Computed values

DD-PBE0 + transition-state theory with r²SCAN prefactors predicts that H interstitial defect in a low-density amorphous InGaZnO$_4$ network (5.53 g cm⁻³) (number of atoms: 168, sample index: 8) (remark: a learned potential made the glass; the activation energy is too high, to judge by measurements) has a log10 of the defect's diffusivity in cm²/s (charge +1, at 100 °C) of -20.5, a log10 of the defect's diffusivity in cm²/s (charge +1, at 200 °C) of -16.3, a log10 of the defect's diffusivity in cm²/s (charge +1, at 300 °C) of -13.6 and a log10 of the defect's diffusivity in cm²/s (charge +1, at 400 °C) of -11.7.